DFT results

Q: What does AM05 give for Sn2InAu4 (Pbam) (remark: doubtful)?
A: The electronic DOS in a window of about ±0.4 eV centered on the Fermi energy is 0.311 states/eV per atom.

Task: estimate the SOGGA result for V(As)[0] (site 2 of 2) in Ca8As5S (I-4) (28-atom simulation cell).
Answer: electronic DOS in a window of about ±0.4 eV centered on the Fermi energy 0.104 states/eV per atom

Q: What does r2SCAN give for H(i)[0] in TaSi2C3 (I-4m2) (30-atom simulation cell)?
A: The electronic DOS in a window of about ±0.4 eV centered on the Fermi energy is 0.281 states/eV per atom.

Q: What does PBEsol give for V(Nb)[0] (site 3 of 5) in ordered NbAs0.375P0.625 (Cmm2) (32-atom simulation cell)?
A: The electronic DOS in a window of about ±0.4 eV centered on the Fermi energy is 0.441 states/eV per atom.

Q: What does PBEsol give for Pt2Al3 (P-3m1)?
A: The electronic DOS in a window of about ±0.4 eV centered on the Fermi energy is 0.185 states/eV per atom.

Task: estimate the r²SCAN+rVV10 result for Na(In) in Bi2Te3-type In2Te3 (R-3m) (substituted fraction x = 1/14) (remark: doubtful: the cells may differ in a second way, such as a distortion that only some of them made, so their differences needn't come from the stated change).
Answer: electronic DOS in a window of about ±0.4 eV centered on the Fermi energy 0.372 states/eV per atom

Q: What does HSE06 give for Mg(Pd)[0] in CuPdZrMg (F-43m) (32-atom simulation cell)?
A: The electronic DOS in a window of about ±0.4 eV centered on the Fermi energy is 0.533 states/eV per atom.

Q: What does HSE06 give for a neutral Zn-on-Hf antisite (13-fold site) in Hf3Pt2PdZnIn2 (Cm) (27-atom cell) (remark: doubtful: a label or description may not fit the structure that was computed)?
A: The electronic DOS in a window of about ±0.4 eV centered on the Fermi energy is 0.332 states/eV per atom.

Q: What does r²SCAN+SOC give for Au(Ta) (site 1 of 3) in Ta5Si3 (Fmmm) (substituted fraction x = 1/20)?
A: The electronic DOS in a window of about ±0.4 eV centered on the Fermi energy is 0.366 states/eV per atom.

Task: estimate the PBEsol result for V(Au)[0] in GaAuNi2 (P4/mmm) (32-atom simulation cell).
Answer: electronic DOS in a window of about ±0.4 eV centered on the Fermi energy 0.777 states/eV per atom

Task: estimate the HSE12 result for Ge(Al) in V-phase AlSc2Si2 (substituted fraction x = 1/6).
Answer: electronic DOS in a window of about ±0.4 eV centered on the Fermi energy 0.294 states/eV per atom

Task: estimate the MS1 result for AlWBa2O6 (Fm-3m).
Answer: electronic DOS in a window of about ±0.4 eV centered on the Fermi energy 0.454 states/eV per atom

Task: estimate the r²SCAN+rVV10 result for V(Al)[0] (13-fold site) in Al5Mn2Y (I4/mmm) (32-atom simulation cell).
Answer: electronic DOS in a window of about ±0.4 eV centered on the Fermi energy 0.458 states/eV per atom, spin polarization near E_F -25.05 %, net spin magnetisation per cell 26.07 μB and max. atomic spin moment m_s 3.563 μB

Q: What does HISS give for N substituting for O (2-fold site) in WInO4 (P21/c) (1 in 16)?
A: The electronic DOS in a window of about ±0.4 eV centered on the Fermi energy is 0.208 states/eV per atom.

Q: What does r²SCAN-L give for Cu(Sn)[0] in SnCuNi2 (P4/mmm) (32-atom simulation cell)?
A: The electronic DOS in a window of about ±0.4 eV centered on the Fermi energy is 0.495 states/eV per atom.

Task: estimate the MS-B86bl result for Ag2Zn2Cd6Sr (Amm2).
Answer: electronic DOS in a window of about ±0.4 eV centered on the Fermi energy 0.379 states/eV per atom

Q: What does r2SCAN give for Li substituting for Si in BaSi2 (P6/mmm) (1 in 24)?
A: The electronic DOS in a window of about ±0.4 eV centered on the Fermi energy is 0.441 states/eV per atom.

Task: estimate the SCAN+rVV10 result for Si(Mo)[0] in Mo2Si3C5 (Cm) (30-atom simulation cell).
Answer: electronic DOS in a window of about ±0.4 eV centered on the Fermi energy 0.236 states/eV per atom

Task: estimate the MS-B86bl result for Sc8P3S4 (C2/m).
Answer: electronic DOS in a window of about ±0.4 eV centered on the Fermi energy 0.388 states/eV per atom

Q: What does mBEEF give for Au7Pd5 (C2/m)?
A: The electronic DOS in a window of about ±0.4 eV centered on the Fermi energy is 0.663 states/eV per atom.

Q: What does PBEsol give for Pd(Nb) in Nb3Se4 (P63/m) (substituted fraction x = 1/12)?
A: The electronic DOS in a window of about ±0.4 eV centered on the Fermi energy is 0.407 states/eV per atom.

Task: estimate the v2-sregTM result for Au substituting for Nb in Nb3In (Pm-3n) (1 in 24).
Answer: electronic DOS in a window of about ±0.4 eV centered on the Fermi energy 1.076 states/eV per atom

Task: estimate the PBEsol result for Cd(Ti) (next to 10 Pd and 4 Ti) in Pd5Ti3 (P4/mmm) (substituted fraction x = 1/12).
Answer: electronic DOS in a window of about ±0.4 eV centered on the Fermi energy 0.793 states/eV per atom

Q: What does r2SCAN give for a neutral Pd vacancy (site 1 of 4) in Nb2VPd9 (P4/mmm) (24-atom cell) (remark: doubtful)?
A: The electronic DOS in a window of about ±0.4 eV centered on the Fermi energy is 0.662 states/eV per atom and the spin polarization near E_F is 27.00 %.

Q: What does OFR2 give for Y8GaTe4S3 (R-3m)?
A: The electronic DOS in a window of about ±0.4 eV centered on the Fermi energy is 0.385 states/eV per atom.

Task: estimate the r²SCAN+rVV10 result for B(N) (next to 4 Hf and 2 Zr) in TiZrHf2N4 (P4/mmm) (substituted fraction x = 1/16).
Answer: electronic DOS in a window of about ±0.4 eV centered on the Fermi energy 0.373 states/eV per atom

Task: estimate the r²SCAN+SOC result for SnIn23Pd3Y6 (P2/m).
Answer: electronic DOS in a window of about ±0.4 eV centered on the Fermi energy 0.353 states/eV per atom

Q: What does LDA give for a neutral Zn interstitial in Sc3Co2Zn3 (P-62m) (24-atom cell)?
A: The electronic DOS in a window of about ±0.4 eV centered on the Fermi energy is 0.755 states/eV per atom.

Task: estimate the PBEsol result for YLa2Sb2 (P4/mbm).
Answer: electronic DOS in a window of about ±0.4 eV centered on the Fermi energy 0.911 states/eV per atom

Q: What does rVV10 give for In(i)[0] in InLa5Te4 (I4/m) (30-atom simulation cell)?
A: The electronic DOS in a window of about ±0.4 eV centered on the Fermi energy is 0.607 states/eV per atom.

Task: estimate the LDA result for MoSi2O6 (C2/c).
Answer: electronic DOS in a window of about ±0.4 eV centered on the Fermi energy 0.163 states/eV per atom

Q: What does PBEsol give for a neutral Sc vacancy in ScRuGa (P-62m) (27-atom cell)?
A: The electronic DOS in a window of about ±0.4 eV centered on the Fermi energy is 0.576 states/eV per atom.